First-principles data

tetragonal IrCo2Al2Ga (I4/mmm, no. 139) by PBEsol -> magnetic moment 0.05 μB per atom
cubic MnPd2Pb (Fm-3m, no. 225), under biaxial strain of +1.2% in the (001) plane by LDA -> magnetic moment 1.05 μB per atom
ScNiF6 (R-3), at 3 GPa by r²SCAN -> magnetic moment 0.38 μB per atom
cubic ScReNi4 (F-43m, no. 216) by AM05 -> magnetic moment 0.44 μB per atom
rhombohedral CaVO2 (R-3m, no. 166) by PBEsol+SOC (remark: not the ground state) -> magnetic moment 0.69 μB per atom
tetragonal FeGa2Te4 (P-42m, no. 111), -3.6% strain along the [001] axis, no transverse cell relaxation by r²SCAN (remark: not the ground state) -> magnetic moment 0.57 μB per atom
orthorhombic MoCo2 (Immm, no. 71) by r²SCAN -> magnetic moment 0.80 μB per atom
tetragonal Co3CuAl2 (P4mm, no. 99), under biaxial strain of +1.5% in the (001) plane by optB88-vdW -> magnetic moment 0.41 μB per atom
Mn2Ge (I4/mmm) by r²SCAN -> magnetic moment 2.32 μB per atom
tetragonal FeCo2Sb (I4/mmm, no. 139) by PBEsol -> magnetic moment 1.15 μB per atom
orthorhombic AgNi5 (Cmmm, no. 65) by vdW-DF-cx -> magnetic moment 0.43 μB per atom
cubic WFeCoSi (F-43m, no. 216) by HSE06 -> magnetic moment 0.73 μB per atom
tetragonal ErGeS (P4/nmm, no. 129) by HSE06 -> magnetic moment 1.00 μB per atom
Cr5Mn (Cmmm) by r²SCAN (remark: doubtful) -> magnetic moment 0.15 μB per atom
tetragonal CsLiMnTe2 (I-4m2, no. 119), (001)-plane biaxial strain: +1.6%, cell clamped out of plane by HSE06 (remark: not the ground state) -> magnetic moment 1.00 μB per atom
trigonal Rh3NiGa2 (P-3m1, no. 164), applied [0001]–[11-20] shear of +2.25% by r²SCAN (remark: doubtful: two programs disagree under PBEsol) -> magnetic moment 0.30 μB per atom
cubic Mn3Pb (Fm-3m, no. 225) by HSE06 (remark: not the ground state) -> magnetic moment 3.25 μB per atom
tetragonal V2MoZn (P4/nmm, no. 129) by LDA -> magnetic moment 0.16 μB per atom
ZrVNb2 (Imm2) by r²SCAN -> magnetic moment 0.64 μB per atom
Mg3Zn3Y4Mn2 (I4/mmm) by r²SCAN -> magnetic moment 0.63 μB per atom
cubic MoCo3 (Pm-3m, no. 221) by optB86b-vdW -> magnetic moment 0.11 μB per atom
tetragonal FePtCu2 (P4mm, no. 99) by r2SCAN+rVV10 -> magnetic moment 0.83 μB per atom
triclinic ZnCrP2O7 (P1, no. 1) by r²SCAN -> magnetic moment 0.36 μB per atom
tetragonal Fe4Ga3 (I4/mmm, no. 139) by BLYP -> magnetic moment 1.23 μB per atom
tetragonal MoAgNi2 (I-4m2, no. 119), keeping the MoRuNi2 lattice by HSE06 -> magnetic moment 0.21 μB per atom
tetragonal CdMnSn (P4/nmm, no. 129) by PBEsol+SOC (remark: not the ground state) -> magnetic moment 0.00 μB per atom
monoclinic Sr2CuI6 (C2/m, no. 12) by HSE06 -> magnetic moment 0.11 μB per atom
FeAlH6 (R-3) by LDA -> magnetic moment 0.12 μB per atom
tetragonal PdNi2Ga (P4/mmm, no. 123), (110)-plane biaxial strain: +1.6%, cell clamped out of plane by revTPSS -> magnetic moment 0.21 μB per atom
tetragonal CrO (P4_2/mmc, no. 131) by PBEsol (remark: not the ground state) -> magnetic moment 1.54 μB per atom
CoO2 (R-3m) by rVV10 -> magnetic moment 0.31 μB per atom
cubic PdV (Pm-3m, no. 221) by r²SCAN -> magnetic moment 1.35 μB per atom